compound	symmetry	theory	R at 589 nm [%]	index of refraction n for 589 nm light	index of refraction n for 193 nm light	extinction coefficient at 193 nm
Au3 Ga2 Pd3 Sr2	C2/m	SCAN	63.11	1.984	1.188	1.255